Computed values

At the DFT (r²SCAN) level, orthorhombic YMoO3 (yttrium molybdenum oxide) (No. 62) (start: r²SCAN) shows a r²SCAN bandgap before the G₀W₀ correction of 1.69 eV.
At the DFT (r²SCAN) level, MnGa2S4 (I-4) (start: r²SCAN) shows a r²SCAN bandgap before the G₀W₀ correction of 2.54 eV.
At the DFT (r²SCAN) level, CuV2O6 (P-1) (start: r²SCAN) shows a r²SCAN bandgap before the G₀W₀ correction of 1.35 eV.
According to DFT (r²SCAN), rhombohedral MgNi4O8 (magnesium nickel oxide) (No. 166) (start: r²SCAN) has a r²SCAN bandgap before the G₀W₀ correction of 0.46 eV.
According to DFT (r²SCAN), triclinic KMg2FeAlSi3O12 (No. 1) (start: r²SCAN) has a r²SCAN bandgap before the G₀W₀ correction of 1.81 eV.
At the DFT (r²SCAN) level, trigonal BaMnTeO6 (No. 149) (start: r²SCAN) shows a r²SCAN bandgap before the G₀W₀ correction of 2.76 eV.
According to DFT (r²SCAN), ZnMnTi2O6 (R3) (start: r²SCAN) has a r²SCAN bandgap before the G₀W₀ correction of 1.94 eV.
At the DFT (r²SCAN) level, inverse trirutile Cr2WO6 (P42/mnm) (start: r²SCAN) shows a r²SCAN bandgap before the G₀W₀ correction of 1.22 eV.
According to DFT (r²SCAN), NiGeTeO6 (P312) (start: r²SCAN) has a r²SCAN bandgap before the G₀W₀ correction of 2.36 eV.
At the DFT (r²SCAN) level, monoclinic Na4CuO3 (sodium copper oxide) (No. 9) (start: r²SCAN) shows a r²SCAN bandgap before the G₀W₀ correction of 1.02 eV.
According to DFT (r²SCAN), rhombohedral La2MgMnO6 (lanthanum magnesium manganese oxide) (No. 148) (start: r²SCAN) has a r²SCAN bandgap before the G₀W₀ correction of 2.95 eV.